{"formula": "OH-terminated amorphous HfO2 (6.7 OH nm⁻²)", "case": "H2O adsorbed on a full inhibitor layer of aniline (bound by aniline + OH* → C6H6N* + H2O; 4.2 per nm²), 1.19 nm² of surface per supercell", "xc": "transition-state theory on HSE06-D3(BJ)//r2SCAN+rVV10", "remark": "r2SCAN+rVV10 missed its lab check on layers' densities and losses; one patch of a glass that a learned potential made", "Arrhenius activation energy Ea,des for desorption of the intact molecule, T = 250 °C [eV]": 0.82, "decadic logarithm of the molecular desorption rate constant in s⁻¹ at 150 °C": 6.5, "decadic logarithm of the molecular desorption rate constant in s⁻¹ at 250 °C": 8.4, "decadic logarithm of the molecular desorption rate constant in s⁻¹ at 350 °C": 9.6, "decadic logarithm of the molecular desorption rate constant in s⁻¹ at 450 °C": 10.5}
{"formula": "TiN (100), bare", "case": "MoO2Cl2 adsorbed on a full inhibitor layer of 1,3-diisopropylimidazol-2-ylidene (bound by IiPr → C9H15N2* + ½ H2; 1.7 per nm²), 1.78 nm² of surface per supercell", "xc": "transition-state theory on r2SCAN+rVV10", "remark": "not checked against measurements; its electronic state is in doubt; with estimated vibrations", "Arrhenius activation energy Ea,des for desorption of the intact molecule, T = 400 °C [eV]": 3.93, "base-10 logarithm of the Arrhenius A factor for non-dissociative desorption in s⁻¹ at 400 °C": 19.1, "decadic logarithm of the molecular desorption rate constant in s⁻¹ at 250 °C": -18.8, "decadic logarithm of the molecular desorption rate constant in s⁻¹ at 400 °C": -10.3, "decadic logarithm of the molecular desorption rate constant in s⁻¹ at 550 °C": -5.0}
{"formula": "clean W(110)", "case": "H2O adsorbed on a full inhibitor layer of benzenethiol (bound by PhSH → C6H5S* + ½ H2; 2.0 per nm²), 1.48 nm² of surface per supercell", "xc": "transition-state theory on rev-vdW-DF2//r2SCAN+rVV10", "remark": "r2SCAN+rVV10 missed its lab check on layers' densities and losses", "Arrhenius activation energy Ea,des for desorption of the intact molecule, T = 250 °C [eV]": 0.17, "decadic logarithm of the molecular desorption rate constant in s⁻¹ at 150 °C": 12.5, "decadic logarithm of the molecular desorption rate constant in s⁻¹ at 250 °C": 12.9}
{"formula": "clean Ru(0001)", "case": "H2O adsorbed on a full inhibitor layer of trimethylamine (bound by NMe3 → C3H8N* + ½ H2; 3.2 per nm²), 1.57 nm² of surface per supercell", "xc": "transition-state theory on rev-vdW-DF2//r2SCAN+rVV10", "remark": "r2SCAN+rVV10 missed its lab check on layers' densities and losses; includes a rearrangement of the surface", "Arrhenius activation energy Ea,des for desorption of the intact molecule, T = 250 °C [eV]": 0.40, "decadic logarithm of the molecular desorption rate constant in s⁻¹ at 150 °C": 10.0, "decadic logarithm of the molecular desorption rate constant in s⁻¹ at 250 °C": 11.0, "decadic logarithm of the molecular desorption rate constant in s⁻¹ at 350 °C": 11.6, "decadic logarithm of the molecular desorption rate constant in s⁻¹ at 450 °C": 12.0}
{"formula": "OH-terminated amorphous SiO2 (4.1 OH nm⁻²)", "case": "tricarbonyl(trimethylenemethane)ruthenium adsorbed on a full inhibitor layer of (dimethylamino)dimethyl(octyl)silane (bound by SiMe2(nOct)(NMe2) + H* → SiC10H23* + C2H7N; 2.8 per nm²), less one molecule per cell,, 1.45 nm² of surface per supercell", "xc": "transition-state theory on ωB97M-V//r2SCAN+rVV10", "remark": "not checked against measurements; one patch of a glass that a learned potential made; the reference layer relaxed to a lower form; the slab has a lower form; with estimated vibrations", "Arrhenius activation energy Ea,des for desorption of the intact molecule, T = 250 °C [eV]": 0.67, "decadic logarithm of the molecular desorption rate constant in s⁻¹ at 150 °C": 9.6, "decadic logarithm of the molecular desorption rate constant in s⁻¹ at 250 °C": 11.1, "decadic logarithm of the molecular desorption rate constant in s⁻¹ at 350 °C": 12.1}
{"formula": "clean Cu(111)", "case": "bis(cyclopentadienyl)dimethylhafnium adsorbed on a full inhibitor layer of acetylacetone (enol) (bound by Hacac → C5H7O2* + ½ H2; 2.7 per nm²), less one molecule per cell,, 1.48 nm² of surface per supercell", "xc": "transition-state theory on rev-vdW-DF2//r2SCAN+rVV10", "remark": "not checked against measurements; with estimated vibrations", "Arrhenius activation energy Ea,des for desorption of the intact molecule, T = 250 °C [eV]": 0.71, "decadic logarithm of the molecular desorption rate constant in s⁻¹ at 150 °C": 9.3, "decadic logarithm of the molecular desorption rate constant in s⁻¹ at 250 °C": 11.0, "decadic logarithm of the molecular desorption rate constant in s⁻¹ at 350 °C": 12.1}
{"formula": "wurtzite CoO(0001) with 5.7 bridging OH per nm² (a model of cobalt's native oxide)", "case": "MoCl5 adsorbed on a full inhibitor layer of butylphosphonic acid (bound by BuPO3H2 → PC4H10O3* + H*; 2.8 per nm²), 1.40 nm² cell", "xc": "transition-state theory on HSE06-D3(BJ)//r2SCAN+rVV10", "remark": "not checked against measurements; with estimated vibrations", "Arrhenius activation energy Ea,des for desorption of the intact molecule, T = 400 °C [eV]": 1.37, "decadic logarithm of the molecular desorption rate constant in s⁻¹ at 250 °C": 4.3, "decadic logarithm of the molecular desorption rate constant in s⁻¹ at 400 °C": 7.3, "decadic logarithm of the molecular desorption rate constant in s⁻¹ at 550 °C": 9.1}